{"formula": "Ir₂In₂B", "sg": "Immm, no. 71", "case": "at 1.5 GPa", "xc": "hybrid DFT (HSE06)", "density of electronic states g(E) within roughly 0.2 eV on either side of the Fermi level [states/eV per atom]": 0.264}
{"formula": "BaZrCu", "sg": "P4/nmm, no. 129", "xc": "DFT (r2SCAN)", "density of electronic states g(E) within roughly 0.2 eV on either side of the Fermi level [states/eV per atom]": 1.118, "ħω_p (directional average) [eV]": 3.177, "in-plane Drude plasma frequency [eV]": 3.530, "directionally averaged resistivity–mean free path product [10⁻¹⁶ Ω m²]": 14.28, "basal-plane ρλ [10⁻¹⁶ Ω m²]": 11.42, "c-axis resistivity–mean free path product [10⁻¹⁶ Ω m²]": 28.54}
{"formula": "BaCd₂AgSi", "sg": "I4mm, no. 107", "xc": "r²SCAN+SOC", "density of electronic states g(E) within roughly 0.2 eV on either side of the Fermi level [states/eV per atom]": 0.348}
{"formula": "Sc3TiIn4", "sg": "I4/mmm", "xc": "DFT (PBEsol)", "density of electronic states g(E) within roughly 0.2 eV on either side of the Fermi level [states/eV per atom]": 0.717, "degree of spin polarisation around EF [%]": 6.96, "G_Hill [GPa]": 50.04, "VRH Young's modulus [GPa]": 124.2, "single-crystal elastic constant C11 [GPa]": 137.0, "single-crystal elastic constant C12 [GPa]": 37.41}